{"compound": "monoclinic Ni4Mg3P4", "space_group": "C2/m, no. 12", "system": "neutral Ni-on-Mg antisite (Ni_Mg) (6-fold site), 33-atom supercell, elemental reference states", "method": "DFT-r2SCAN", "defect formation energy [eV]": 1.17}
{"compound": "Sc6ZrSe8", "space_group": "I4/mmm", "system": "neutral Se vacancy (6-fold site), 30-atom cell, from the pure elements", "method": "DFT-PBEsol", "remark": "doubtful", "defect formation energy [eV]": 3.64}